Within r2SCAN+D4, cristobalite-like GeSe2 (space group I-42d) is found to have a mean atomic volume of 27.3 Å3/atom.